## TiTaCo$_6$ (space group #123), +3% [100] uniaxial strain
SevenNet-0 (machine-learned potential) results
volume per atom: 12 A^3/atom